DFT (PBEsol) run on VMo (space group Pm-3m) finished: incompressibility = 246 GPa
r2SCAN meta-GGA run on LiCaCuGeSe4 (space group I-4) finished: magnetic moment = 0.00 Bohr magnetons per atom
r2SCAN+DMFT at 600 K with a fixed double counting, paramagnetic run on LiCa2NiN2 (space group P42/mnm), double counting: fixed, bands: r2scan, kelvin: 600 finished: paramagnetic DMFT band gap = 1.4 eV, largest PM-state long-lived site magnetic moment along one axis calculated with DMFT = 0.85 μB, maximum DMFT instantaneous local moment √⟨m_z²⟩ = 1.10 μB
r2SCAN meta-GGA run on LiPd2H4 (space group Fd-3m) finished: mass per unit volume = 5.71 g cm⁻³, decomposition energy (negative if stable) = 64 meV/atom, cohesive energy (E_coh) = 2.92 eV per atom, total density of states (TDOS) at E_F = 0.11 per eV per atom